Calculated properties

La<sub>2</sub>SbS (R-3m) by r2SCAN+rVV10 → net magnetic moment μ 0.00 μ_B/atom
AgBOS (P2<sub>1</sub>) by DFT-HSE06 → calculated E<sub>g</sub> 2.41 eV